Calculated properties

Formula  Space group  Theory  Result
orthorhombic Ni4Sc3Ge4  Immm, No. 71  DFT (r2SCAN)  occupation n_4p per Ge atom 3.3; occupied Ge 4p band center relative to the Fermi level -3.35 eV
orthorhombic AuCu3La4  Pmm2, No. 25  DFT (r2SCAN)  occupation n_5d per Au atom 9.5; occupied Au 5d band center relative to the Fermi level -5.23 eV
CsZnFe2Cl8  C2/m  r2SCAN+U+rVV10  occupation n_5p per Cs atom 6.0; occupied Cs 5p band center relative to the Fermi level -7.41 eV; occupation n_3d per Zn atom 10; occupied Zn 3d band center relative to the Fermi level -6.58 eV; occupation n_3d per Fe atom 6.0; occupied Fe 3d band center relative to the Fermi level -5.50 eV
orthorhombic GaSc2Ge2  Immm, No. 71  DFT (r2SCAN)  occupation n_4s per Ge atom 1.3; occupied Ge 4s band center relative to the Fermi level -8.78 eV; occupation n_4p per Ge atom 3.1; occupied Ge 4p band center relative to the Fermi level -3.14 eV